DFT results

Crystal, Symmetry, Functional, Result
CoPdP, P4/nmm, DFT (PBEsol), volume 12 Å^3/atom
sodium mercury sulfide (Na2HgS2), I4/mmm, DD-RSH-CAM, calculated E_g^dir 3.881 eV